First-principles data

| crystal | functional | relative energy (starting structure = 0) [eV] |
|---|---|---|
| Si: silicon with 3 B, 1 N and 1 H added, and 3 Si removed, in charge state −2, structure fc4e86 | PBEsol | -1.92 |
| SiO2: α-quartz with 2 O removed, structure 0e43fa | PBEsol | -0.02 |
| MoS2: monolayer MoS2 with 1 C and 1 H added, and 3 S removed, structure 4fae08 | PBEsol | 0.60 |
| Ru: the Ru(0001) surface with 1 C and 3 O added, structure b85374 | PBEsol | -0.57 |
| SiC: 4H-SiC with 1 C, 2 N and 1 P added, and 3 Si removed, structure cbda76 | PBEsol | -12.96 |
| GaAs: GaAs with 1 B and 2 H added, and 1 Ga removed, in charge state −2, structure b9acfc | PBEsol | 0.72 |
| TiN: the TiN(001) surface with 1 N and 4 O added, structure af2cee | PBEsol | 0.75 |
| HfO2: polar orthorhombic HfO2 with 1 La and 1 Zr added, and 2 Hf and 1 O removed, in charge state −2, structure fa7e35 | PBEsol | -0.47 |
| AlN: AlN with 1 Ge added, and 1 Al and 2 N removed, in charge state −1, structure 99be36 | PBEsol | -1.69 |
| ZrO2: monoclinic ZrO2 with 1 C and 1 Y added, and 1 Zr removed, in charge state −1, structure 58feee | PBEsol | 0.95 |
| MgO: MgO with 2 B, 1 C and 1 O added, and 2 Mg removed, in charge state +1, structure 1d65e1 | PBEsol | -0.85 |
| WS2: monolayer WS2 with 1 Au, 1 P and 1 W added, and 2 S removed, structure 94d4b5 | PBEsol | -0.69 |